We ran DFT (r2SCAN) on Sr6MgAl in I4/mmm and found that its mean Bader basin volume (Sr) is 39.8 Å³, its mean Bader basin volume (Mg) is 55.8 Å³ and its mean Bader basin volume (Al) is 62.2 Å³.
We ran DFT (r2SCAN) on Zr10IrSb5 in I422, no. 97 and found that its colour CIELAB (L*) is 74, its colour CIELAB (a*) is 5, its colour CIELAB (b*) is 7 and its colour CIELAB (C*) is 8.
We ran r2SCAN+rVV10 on Ba3GaO in Pm-3m, no. 221 and found that its nearest neighbours (Ba–O) is 2.70 Å and its nearest neighbours (Ba–Ga) is 3.82 Å.
When Bi5Os2O12 in C2/m is calculated with DFT (r2SCAN), the mean Bader basin volume (Bi) is 18.6 Å³, the mean Bader basin volume (Os) is 11.1 Å³ and the mean Bader basin volume (O) is 13.6 Å³.
When Ni2MnSi in P4/mmm, no. 123 is calculated with DFT (r2SCAN), the nearest neighbours (Ni–Mn) is 2.49 Å and the nearest neighbours (Ni–Si) is 2.49 Å.
When RaSr2Mn2Si4O14 in C2, no. 5 is calculated with r2SCAN+U, the hole mass (at 4° from c) is 5.2 m_e.
When CaAu2In5 in Immm, no. 71 is calculated with DFT (r2SCAN), the formation energy is -0.38 eV/atom.
We ran DFT (r2SCAN) on BaV10S16 in P-1, no. 2 and found that its elastic constant (C24) is 3.0 GPa, its elastic constant (C25) is -1.6 GPa, its elastic constant (C26) is -8.0 GPa, its elastic constant (C34) is 9.6 GPa, its elastic constant (C35) is -1.1 GPa and its elastic constant (C36) is -1.7 GPa.